DFT results

fluorinated monoclinic HfO2(-111), with 18.3 F per nm², C atom (bonded to H, N and C; one of 2 alike) of intact adsorbed pyridine, coverage 0.76 per nm²
functional: r²SCAN on r²SCAN+rVV10 geometries
remark: the surface is metastable, as it has a lower form; a bond of the surface opens
ground-state Bader charge of C: 0.54 e
Bader charge of C with the core hole (hole charge included): -0.69 e
screening electrons gained by the adsorbate with the core hole (Bader count, which overstates charge transfer): 0.12

Y-substituted wurtzite AlN (16.7% cation-site substitution), (0001)-oriented film at 0% biaxial strain, single Al₄₀Y₈N₄₈ special quasirandom structure, monodomain
functional: LDA
remark: the same calculation in r2SCAN+rVV10 missed its lab check
effective thin-film piezoelectric coefficient d33,f (substrate-clamped, along the surface normal): 7.13 pm/V

CdTe (F-43m), perfect 60° dislocation, Burgers vector 1/2⟨110⟩, line along ⟨110⟩, glide plane (111), core structure: glide set, with a 5/7 ring and a single period, dipole array with cores 22 Å apart
functional: r2SCAN
remark: the same calculation in HSE06 missed its lab check
highest occupied level relative to the bulk VBM, over both cores (bulk band gap 1.17 eV): 0.72 eV
LUMO energy above the bulk valence-band edge, both cores considered, with a bulk bandgap of 1.17 eV: 1.08 eV

ScF₃(100) (5-fold-coordinated site), reaction Sc(PMe3)* + 3 F* → Sc vacancy + ScF3(PMe3)(g) at a top Sc atom (originally bonded to 5 F), periodic surface cell, 1.62 nm² in area
functional: r²SCAN+rVV10
remark: not checked against measurements; the vacancy's form may be peculiar to r2SCAN+rVV10
etch product desorption energy: 5.74 eV

β-Si₃N₄ (P6₃/m), complex formed by interstitial O and P replacing Si (Oᵢ–P_Si), charge -1, atom: P with 1 O at 1.49 Å and 3 N at 1.66 to 1.69 Å, part of the defect
functional: PBEsol ΔSCF on r²SCAN geometries
remark: such values missed their lab check, which had only other elements
P 2p binding energy minus that of phosphorus substituting for silicon in charge state +1: -1.70 eV

zirconium nitride ZrN (Fm-3m), F bound to the Zr vacancy, 3 Zr and 4 N around the F atom, energy to form the vacancy counted, F₂ gas as the F source, removed Zr placed in a pure Zr reservoir
functional: r2SCAN
remark: not checked against measurements
solution energy E_sol excluding zero-point energy: 0.84 eV
E_sol (with ZPE): 0.88 eV

thermal ALD of Ir on Ir(111) from Ir(Me-amd)(CO)2, then SiH(CH3)3, doses: 10 Pa for 2 s then 100 Pa for 10 s, with 5 s purges, Me-amd: N,N'-dimethylacetamidinate
functional: a mean-field microkinetic model on rev-vdW-DF2 (worse than guessing on published processes)
remark: this model missed its lab check; the model has no sink for the precursor's carbon, so any that stays limits growth; by-products leave only because the model's crowding weakens their binding; unlimited, CVD-like growth from an endless supply of gas, with solid C favoured
net Ir growth per cycle at 300 °C: 3.4 atoms/nm²
net Ir growth per cycle at 400 °C: 170 atoms/nm²

a-InGaZnO₄ (low density, 5.24 g/cc), O atom (bonded to 1 In, 1 Ga and 1 Zn; 2.66 Å from the defect) at an O vacancy holding one H (charge -1; as H on metal; the missing O was bonded to 2 Ga and 2 Zn; nearest metals Ga at 1.8 Å, Zn at 2.5 Å, Ga at 2.9 Å, In at 3.3 Å and Zn at 3.5 Å)
functional: HSE06 on r²SCAN geometries
remark: such values missed their lab check; a learned potential made the glass; it may ionize in a larger cell; metals trap two of the electrons, and in HSE06 such forms are almost never as stable as charge +1; includes a lasting rearrangement of the glass
C_Q(¹⁷O): 5.46 MHz